Simulation summary

DFT-PBEsol gives rhombohedral V3Cr2C2N3 (R3m, No. 160) a formation energy per atom of -0.7 eV per atom.
DFT (LDA) gives tetragonal K2NiH4 (I4/mmm, No. 139) a formation energy per atom of -0.3 eV per atom.